Calculated properties

DFT (r2SCAN) run on FeSi (P21/c) finished: enthalpy of formation = -0.23 eV per atom [measured: FeSi (P213): formation enthalpy -18.8 kcal/mol (293 K, aluminium solution calorimetry)]
DFT (r2SCAN) run on neodymium cobalt boride Nd3Co11B4 (#191) finished: enthalpy of formation = -0.19 eV per atom
r2SCAN+rVV10 run on thallium magnesium tin chloride Tl2MgSnCl6 (#14) finished: enthalpy of formation = -1.51 eV per atom
r2SCAN+U run on potassium lithium vanadium fluoride KLiVF6 (#5) finished: enthalpy of formation = -3.15 eV per atom
DFT (r2SCAN) run on CaMg2Cu2Sn2 intermetallic (#166) finished: enthalpy of formation = -0.31 eV per atom
r2SCAN+rVV10 run on NaAg2SnCl8 (P2/m) finished: enthalpy of formation = -1.10 eV per atom
DFT (r2SCAN) run on N2OSnTi4 (#187) finished: enthalpy of formation = -1.73 eV per atom
DFT (r2SCAN) run on zirconium titanium selenide ZrTi4Se8 (#166) finished: enthalpy of formation = -1.38 eV per atom
DFT (r2SCAN) run on ZrPd9Sn2 intermetallic (#123) finished: enthalpy of formation = -0.62 eV per atom
DFT (r2SCAN) run on YMgAgCd intermetallic (#216) finished: enthalpy of formation = -0.32 eV per atom
DFT (r2SCAN) run on gadolinium rhodium silicide GdRhSi3 (#107) finished: enthalpy of formation = -0.80 eV per atom
DFT (r2SCAN) run on VMn2Ir intermetallic (#225) finished: enthalpy of formation = -0.44 eV per atom
r2SCAN+rVV10 run on cobalt vanadium telluride Co2VTe6 (#12) finished: enthalpy of formation = -0.23 eV per atom
DFT (r2SCAN) run on Mg2Ag2Zn5Al intermetallic (#127) finished: enthalpy of formation = -0.01 eV per atom
DFT (r2SCAN) run on Ni3Cu intermetallic (#65) finished: enthalpy of formation = 0.10 eV per atom
r2SCAN+rVV10 run on H5I2P (#8) finished: enthalpy of formation = -0.07 eV per atom
r2SCAN+rVV10 run on P4SiSr4 (#137) finished: enthalpy of formation = -1.20 eV per atom
r2SCAN+rVV10 run on Cl3F2Sb (#79) finished: enthalpy of formation = -1.54 eV per atom
DFT (r2SCAN) run on magnesium tantalum palladium antimonide Mg2TaPd3Sb3 (#9) finished: enthalpy of formation = -0.56 eV per atom
DFT (r2SCAN) run on CrSiPO (P4/nmm) finished: enthalpy of formation = -0.73 eV per atom
r2SCAN+rVV10 run on sodium thallium cadmium chloride NaTlCdCl4 (#11) finished: enthalpy of formation = -1.50 eV per atom
r2SCAN+rVV10 run on CsRb2Hg2Br7 (I4/mmm) finished: enthalpy of formation = -1.29 eV per atom
DFT (r2SCAN) run on silver palladium selenide Ag2Pd3Se6 (#12) finished: enthalpy of formation = -0.24 eV per atom
DFT (r2SCAN) run on radium yttrium silver sulfide Ra2YAg5S6 (#12) finished: enthalpy of formation = -1.20 eV per atom